First-principles data

DFT (r2SCAN) run on ordered Zr0.25Ti0.75Si (No. 9) finished: cell volume per atom = 15.6 Å3/atom
DFT (LDA) run on 4H-tin(IV) sulfide (No. 186) finished: cell volume per atom = 21.5 Å3/atom